{"compound": "dissociation of adsorbed HCOOH into adsorbed HCOO and H on Ru(0001) at an EtCp precoverage of 1.3 nm⁻²", "system": "1.59 nm² cell", "method": "optB88-vdW//rev-vdW-DF2", "remark": "the same calculation in rev-vdW-DF2 missed its lab check on clean surfaces' barriers; any barrier to entering the layer is left out", "Ea,app (from the gas-phase reactant) [eV]": -0.63}
{"compound": "elementary step MoO2Br2* → MoO2Br* + Br* on NH-covered Mo(110) with 10.7 preadsorbed NH per nm²", "system": "1.12 nm² cell", "method": "optB88-vdW//rev-vdW-DF2", "remark": "the same calculation in rev-vdW-DF2 missed its lab check on clean surfaces' barriers; the barrier may be far too high, as the path may not begin at the reactant's lowest pose; the saddle has no imaginary mode on a rigid slab; the layer rearranges into a higher form than its reference, and a lower one may exist", "Ea,app (from the gas-phase reactant) [eV]": -1.91, "ETS(covered) − ETS(clean), both relative to the gas phase [eV]": 3.21}